Calculated properties

BN in F-43m, #216, (111) intrinsic stacking fault, under 3% compressive strain along the plane's normal, counting the work against that constant stress, repeated every 47 Å by HSE06 on r²SCAN geometries (remark: not checked against measurements; a shift away from the gap comes only from the repetition) → calculated band gap narrowing -0.046 eV, valence band edge relative to the perfect crystal's -0.009 eV, conduction band edge relative to the perfect crystal's 0.036 eV
CdTe in F-43m, #216, shifted antiphase boundary (APB) on the (110) plane, after sliding sideways from the ideal structure, repeated every 30 Å by TASK on r²SCAN geometries (remark: not checked against measurements; a shift away from the gap comes only from the repetition) → calculated band gap narrowing 0.037 eV, valence band edge relative to the perfect crystal's 0.095 eV, conduction band edge relative to the perfect crystal's 0.058 eV
BAs in F-43m, coherent twin boundary on (111), a rotation twin, repeated every 36 Å by TASK on r²SCAN geometries (remark: not checked against measurements; a shift away from the gap comes only from the repetition) → calculated band gap narrowing -0.027 eV, valence band edge relative to the perfect crystal's 0.022 eV, conduction band edge relative to the perfect crystal's 0.049 eV
CdS in P63mc, #186, (10-10) IDB*, under 2% tensile biaxial strain in the plane, repeated every 28 Å by TASK on r²SCAN geometries (remark: not checked against measurements; a shift away from the gap comes only from the repetition) → calculated band gap narrowing -0.024 eV, valence band edge relative to the perfect crystal's 0.003 eV, conduction band edge relative to the perfect crystal's 0.027 eV